First-principles data

compound	space group	case	functional	result
hafnium cobalt silicide (HfCoSi)	F-43m	(110) face, thickness t = 10.2 Å	rev-vdW-DF2	density of states within about 0.2 eV of the Fermi level 0.899 states/eV per atom; largest spin moment on one atom 0.000 μB
MoIr intermetallic	P-6m2	-	DFT (LDA)	density of states within about 0.2 eV of the Fermi level 0.760 states/eV per atom; mean Fermi velocity 5.906 10⁵ m/s